Simulation summary

When AsAt₃ (space group R3̄, rhombohedral) (at 3 GPa) is calculated with HSE06+D3, the calculated min. direct gap is 1.883 eV.